wurtzite AlN, N-site vacancy complexed with Ge at the Al position, charge -3, spin 1/2, about Cs symmetry, nucleus: Al with 4 N at 1.81 to 1.94 Å, 3.27 Å from the atom with the most spin, mean of 2 alike / PBEsol on HSE06 geometries / ²⁷Al C$_{Q}$ -9.59 MHz / Voronoi spin population of the atom 0.000 electrons
alpha-Al$_{2}$O$_{3}$, H in an interstitial position complexed with Ga at the Al position, charge 0, spin 1/2, about C3 symmetry, nucleus: Al with 6 O at 1.85 to 1.98 Å, 3.67 Å from the atom with the most spin, mean of 3 alike, the lower in isotropic coupling's size of 2 such / PBEsol on HSE06 geometries (remark: this charge is never the stable one) / ²⁷Al C$_{Q}$ 2.07 MHz / Voronoi spin population of the atom 0.002 electrons